First-principles data

[PET-OMAD-S (machine-learned potential)] SnCd6O8 (Fm-3m): bulk modulus B = 123 GPa
[DFT (PBEsol)] MgPdAu6 (I4/mmm): bulk modulus B = 158 GPa
[PET-OMat-S (machine-learned potential)] TiPd5P (P4/mmm): bulk modulus B = 165 GPa
[DFT (PBEsol)] La4N3 (I4/mmm): bulk modulus B = 98 GPa
[DFT-LDA] Mg4PdAl (I422): bulk modulus B = 67 GPa
[PET-OMat-S (machine-learned potential)] InZnAsSe (R3m): bulk modulus B = 50 GPa
[PET-OMat-S (machine-learned potential)] Cu6TaVTe8 (P-4m2): bulk modulus B = 30 GPa
[vdW-DF2] Cs2AuF (R-3m): bulk modulus B = 20 GPa
[BLYP] RbScGeCl6 (P312): bulk modulus B = 13 GPa
[MACE-MPA-0 (machine-learned potential)] AgLa2 (P4/mmm): bulk modulus B = 38 GPa
[DFT (PBEsol)] InAl3PAsSb2 (Amm2): bulk modulus B = 61 GPa
[PET-MAD-S 1.6 (machine-learned potential)] Al6Zn3ZrHf2 (C2/m): bulk modulus B = 101 GPa